Computed values

ordered In₀.₅Al₀.₅Te (#8), +3% uniaxial deformation along [100] | LDA | calculated direct band gap: 0.556 eV
Sc₄SnTe₃ (#221) | HSE | calculated energy band gap: 0.0 eV
SbTeSe3 (P21/m), at 1.5 GPa | r²SCAN (remark: doubtful: the cell's symmetry or starting geometry may have kept it from a lower structure) | DOS near E_F (about ±0.2 eV): 0.363 states/eV per atom
InGa₂P₂Sb (#44), (010)-plane biaxial strain: +1.5% | r²SCAN | a-axis length: 4.140 Å | unit-cell parameter b: 12.31 Å | c-axis length: 5.905 Å | density ρ: 4.832 g/cm3 | mean NN distance: 2.455 Å | minimum first-shell distance around Sb: 2.646 Å
Ta₃Mo₄ (#160) | GGA-PBEsol | average volume per atom: 16 Å3/atom
La₂CuSn₆ (#38), (001)-plane biaxial strain: +2% | r²SCAN | average volume per atom: 28 Å3/atom
nitrosyl bromide (NOBr) (#62) | DSH | calculated energy band gap: 2.4 eV
Ag₄WO₅ (#87) | PET-OMAD-S (machine-learned potential) | lowest optical phonon frequency at Γ (imaginary shown as negative): -89.18 cm⁻¹
Pb₃Sn₂Se₅ (#139), (001)-plane biaxial strain: +1% | GGA-PBEsol | average volume per atom: 28 Å3/atom
Zr2WAu (P4/mmm) | M06-SX | calculated energy band gap: 0.0 eV
La₂Hf₂O₅Se₂ (#139) | SevenNet-0 (machine-learned potential) | stiffness matrix element C44: 28.52 GPa | Poisson's ratio (Hill): 0.306 | longitudinal acoustic velocity (polycrystalline average): 4.533 km s⁻¹ | isotropic aggregate V_S: 2.396 km s⁻¹ | θ_D from the mean sound velocity: 301.0 K
MgSc₃Pt₂ (#123) | LDA (remark: doubtful: it includes the strain energy of another functional's geometry) | formation energy from the elements: -0.8 eV per atom